DFT results

r2SCAN-L run on cubic V6PdSb in Pm-3, No. 200 finished: calculated bandgap energy = 0.0 eV
HSE06 run on ramsdellite-type titanium(IV) oxide finished: calculated bandgap energy = 4.1 eV; vs experiment: TiO2 (anatase, I41/amd): band gap 3.2 eV (bulk)
B3PW91 run on HgZnSe2 in Pmc21, on the lattice of HgCdSe2 finished: calculated bandgap energy = 0.9 eV
revPBE0 run on GeSiO4 in Cmmm finished: calculated bandgap energy = 6.1 eV
HSE06 run on TiSi2C3 in P3m1, +1% biaxial strain in the (10-10) plane finished: calculated bandgap energy = 1.8 eV
optB88-vdW run on rhombohedral InAl6P7 in R3m, No. 160 finished: calculated bandgap energy = 1.1 eV
WC run on trigonal MgZn2Sb2 in P-3m1, No. 164 finished: calculated bandgap energy = 0.0 eV
HISS run on orthorhombic magnesium orthogermanate (Mg2GeO4) in Fddd, No. 70 finished: calculated bandgap energy = 6.1 eV; vs experiment: Mg2GeO4 (spinel, Fd-3m): optical gap 5.1 eV (film, spectroscopic ellipsometry)
LDA run on Ti3C2As in P63/mmc finished: calculated bandgap energy = 0.0 eV
vdW-DF-C09 run on orthorhombic Ga3Al3P4As2 in Pmm2, No. 25 finished: calculated bandgap energy = 1.3 eV
PBEsol run on ScInS2 in R-3m, -0.5% biaxial strain in the (0001) plane finished: calculated bandgap energy = 0.2 eV
r²SCAN run on MgZrF6 in R-3 finished: calculated bandgap energy = 7.6 eV